Computed values

Within MACE-MPA-0 (machine-learned potential), ZrHf2TiO8 [No. 2] is found to have an energy of mixing from ZrTi3O8 and ZrHf3O8 in the C2/m structure of 16.63 meV/atom.